a (311)-oriented Os5Ta2GeB2 surface in P4/mbm was studied in r2SCAN meta-GGA, where its surface energy equals 2.87 J/m2. Within r2SCAN meta-GGA, CsMg2(BF4)5 in C2/m is found to have a net magnetic moment of 0.00 μB/atom. Within r2SCAN meta-GGA, a (001)-oriented Cu4Rh2Ba2P5 surface in I4/mmm is found to have a surface energy of 0.76 J/m2. vanadium dioxyfluoride in P2_12_12_1 was studied in r2SCAN+rVV10, where its volume equals 11.8 Å³/atom.